Task: estimate the LAK on r²SCAN geometries result for an H atom (neighbours In at 1.85 Å (which has 4 O), In at 2.04 Å (5 O); nearest O at 2.77 and 2.81 Å) at an O vacancy holding one H (charge -1; as H on metal; the missing O was bonded to 2 In and 1 Ga; nearest metals Ga at 1.9 Å, In at 2.0 Å, In at 2.2 Å, Zn at 3.3 Å and Zn at 3.4 Å) in InGaZnO₄ in a low-density amorphous state at 4.75 g/cm³ (remark: such values missed their lab check, which had only other elements; a learned potential made the glass; the structure isn't a minimum in HSE06; metals trap two of the electrons, and in HSE06 such forms are almost never as stable as charge +1).
Answer: quadrupole coupling C_Q of ²H 0.054 MHz and field-gradient asymmetry η 0.23